N-site-doped AlN (P63mc, [Sb]/([Sb]+[N]) = 2.78%, N_Sb = 1.3×10²¹ cm⁻³), periodically repeated neutral dopants, lattice constants fixed at the undoped r2SCAN values, no SOC by HSE06 on r2SCAN geometries (remark: not checked against measurements) → calculated mean energy of the lowest Sb p level in the gap (above the valence band edge) 1.68 eV, calculated bottom of the lowest Sb p level in the gap (above the valence band edge) 1.58 eV, calculated top of the lowest Sb p level in the gap (above the valence band edge) 1.78 eV, filling of the lowest Sb p level in the gap 100 %, share on Sb of the lowest Sb p level in the gap 52 %